Computed values

* Sc3Se2S2 (space group C2/m): r2SCAN, Reuss's bound at 300 K Reuss bulk modulus KR at room temperature (r2SCAN) 62.9 GPa
* Fe2Pd6Cu (space group Fmmm), (010) surface: r2SCAN meta-GGA electron work function 4.7 eV
* lithium aluminum selenide (LiAlSe2) (space group P-4m2), temperature: 300: r2SCAN+rVV10 lattice thermal conductivity along the most conductive direction at room temperature (BTE, r2SCAN) 28.01 W/m·K, direction-averaged phonon thermal conductivity of the isotopically pure crystal at room temperature from the Boltzmann transport equation with r2SCAN 24.64 W/m·K, four-phonon scattering rate of heat-carrying phonons normalized to their total rate at room temperature (Boltzmann equation, r2SCAN functional) 16.0 %, r2SCAN BTE mean free path Λ50 at 50% thermal conductivity accumulation at room temperature 68.5 nm, a-axis lattice thermal conductivity at room temperature (r2SCAN, phonon BTE) 28.01 W/m·K, κ_lat,b (300 K, BTE, r2SCAN) 28.01 W/m·K
* tungsten rhenium carbide (W2ReC3) (space group P-62c): r2SCAN meta-GGA total magnetic moment per atom 0.0 μB per atom